Simulation summary

Within RPBE on rescaled r2SCAN geometries, an isolated [110] wire in vacuum, 0.47 nm in diameter, of NiSi$_{2}$ (No. 225) (5-atom Ni$_{2}$Si$_{3}$ repeat unit) (remark: this method missed its lab check on elements' work functions) is found to have a workfunction ϕ of 4.46 eV.